Simulation summary

Formula  System  Functional  Remark  Result
F overlayer of adatoms on Al-terminated NiAl(100)  slab area 1.0 × 10⁻¹⁴ cm² per cell  optB88-vdW//rev-vdW-DF2  not checked against measurements; the surface itself rearranges  E_form per adsorbate (mean, 14.1 nm⁻², F2(g) reference) -4.73 eV
a-GaZnO (Ga:Zn = 2:1)  Ga atom (bonded to 5 O; 3.32 Å from the defect) at an O vacancy holding one H (charge +1; as H on metal; the missing O was bonded to 2 Ga and 2 Zn; nearest metals Ga at 2.2 Å, Zn at 2.4 Å, Ga at 2.4 Å, Zn at 2.6 Å and Ga at 3.5 Å)  r2SCAN  not checked against measurements; a learned potential made the glass; without the cell's charged background, about 0.2 eV higher per unit of positive charge; with the core hole its sign may differ  initial-state contribution to the Ga 1s binding energy shift from the average over Ga atoms in the defect-free film 0.10 eV; Ga 1s binding energy shift without final-state effects, relative to the same atom in the absence of the defect 0.02 eV
amorphous InGaZnO_x (In/Ga/Zn molar ratio 1/3/6)  O atom (bonded to 1 In, 1 Ga and 1 Zn; 3.36 Å from the defect) at an O vacancy (charge +2; the missing O was bonded to 2 Ga and 1 Zn; nearest metals Ga at 1.6 Å, Ga at 2.0 Å, Zn at 2.4 Å, Ga at 3.3 Å and Zn at 3.3 Å)  r2SCAN  not checked against measurements; a learned potential made the glass; includes a lasting rearrangement of the glass; without the cell's charged background, about 0.2 eV higher per unit of positive charge; with the core hole its sign may differ  initial-state contribution to the O 1s binding energy shift from the average over O atoms in the defect-free film 0.01 eV; O 1s binding energy shift without final-state effects, relative to the same atom in the absence of the defect 0.20 eV
A-lanthanum oxide  Sn atom occupying a La lattice site (Sn_La), μ_tot(q = +1) = 0 μB, μ_tot(q = 0) = 1 μB, q = +1 in a metastable atomic configuration  HISS  one charge is never the lowest (negative U); such values missed their lab check  vertical photoluminescence energy for electron capture at charge +1 0.82 eV; vertical optical ionization energy, electron to the conduction band, initial charge state 0 3.86 eV
reaction Sc(Me-amd)Cp2* → ScCp2* + Me-amd* on Sc/Si-terminated ScSi(010) (axes c < a < b)  Me-amd: N,N'-dimethylacetamidinate  optB88-vdW//rev-vdW-DF2  this method puts whole depositions too far uphill; an adsorbate's ring lies on the surface, and has nearly left its metal  reaction energy relative to isolated adsorbed species, without coadsorbate interactions -0.09 eV
amorphous HfO2 with 6.7 F per nm²  C atom (bonded to 3 H and N; one of 6 alike) of intact adsorbed HfCp(NMe2)3, coverage 0.84 per nm²  r²SCAN+rVV10  one small patch, and a learned potential made the glass; the surface is metastable, as it has a lower form  shortest C-H bond distance 1.09 Å; longest C-H bond distance 1.10 Å; r(C-N) 1.47 Å; height along the surface normal, measured from the adsorbate-free slab's topmost heavy atom -1.0 Å
the reaction CH3CH(CH2)CH3* → CH3C(CH2)CH3* + H* on Al-terminated Al3Ta(110) precovered with 17.2 Al per nm²  1.4 nm² cell  r²SCAN+rVV10//rev-vdW-DF2  the same calculation in rev-vdW-DF2 missed its lab check on clean surfaces' barriers; the surface itself rearranges  E_TS − E_IS, with the adsorbed reactant as initial state 0.92 eV
hydroxylated rutile SnO2(110) (OH_t 4.7 nm⁻², OH_br 4.7 nm⁻²)  C atom (in C2H5Ga; bonded to 3 H and C) of the adsorbed product of the step O-H* + O-GaEt2* → (O)2GaEt* + C2H6 (earlier: GaEt3 binds at O-H and loses Et as C2H6), adsorption density 0.78 nm⁻²  r²SCAN+rVV10  the product may have lower forms  r(C-H) 1.09 Å; bonded C–C distance 1.53 Å; height along the surface normal, measured from the adsorbate-free slab's topmost heavy atom 2.1 Å